Calculated properties

- α-quartz SiO2 [P3221], interstitial Pt, charge 0: r²SCAN (remark: such values missed their lab check; the frozen core may make Si's shifts 10 to 20% too large) Si 2p binding energy shift relative to defect-free bulk in the initial-state approximation (single atom 2.3 Å from the defect centre) -0.03 eV, Si 2p binding energy shift relative to defect-free bulk in the initial-state approximation (single atom 2.7 Å from the defect centre) 0.09 eV, Si 2p core-electron binding energy shift ΔCEBE referenced to defect-free bulk (initial-state model, mean of 2 atoms at a distance of 3.0 Å from the defect centre) 0.55 eV, Si 2p binding energy shift relative to defect-free bulk in the initial-state approximation (single atom 3.3 Å from the defect centre) 0.20 eV
- MgO [Fm-3m], in tension along [111], other stresses relaxed: RPBE (remark: not checked against measurements; in r2SCAN an instability sets in before the peak) engineering strain corresponding to the ideal tensile strength 40 %